When SbP5 [Cm] (on the lattice of AsP5) is calculated with HSE06+D3(BJ), the computed bandgap energy is 0.5 eV.
When ZnSiO3 [Amm2] is calculated with PBE0+SOC, the computed bandgap energy is 5.6 eV.
When cubic NaIn₂GaF₆ [Fm3̄m] is calculated with DD-r2SCANH, the computed bandgap energy is 5.3 eV.
When orthorhombic ordered Mg₀.₅Zn₀.₅S [Pmmn] is calculated with PBE0, the computed bandgap energy is 2.7 eV.
We ran r2SCAN on CdPb4S5 [Immm] (on the lattice of MgPb4S5) and found that its computed bandgap energy is 0.7 eV.
When YSc2InN [P4/mmm] is calculated with LDA, the computed bandgap energy is 0.0 eV.
When trigonal GaAlNP [P3m1] is calculated with HSE03, the computed bandgap energy is 0.0 eV.
When rhombohedral Mg₂Zn₃S₃Se₂ [R3m] (same cell size and shape as Cd₂Zn₃S₃Se₂) is calculated with PBEsol, the computed bandgap energy is 1.4 eV.
We ran HSE12s on cubic NbMnRuIr [F4̄3m] ((111) plane strained biaxially by -0.5%) and found that its computed bandgap energy is 0.0 eV.
We ran r2SCANh on cubic Ba₂TlTaO₆ [Fm3̄m] (uniaxial ε_[001] = +1.6%, ε⊥ = 0) and found that its computed bandgap energy is 3.6 eV.
When orthorhombic MgCdZn₄Se₂Te₄ [C222] is calculated with LDA, the computed bandgap energy is 1.0 eV.
When NaLa2TaO6 [P21/c] (-2.4% biaxial strain in the (010) plane, other dimensions held) is calculated with PBEsol, the computed bandgap energy is 4.0 eV.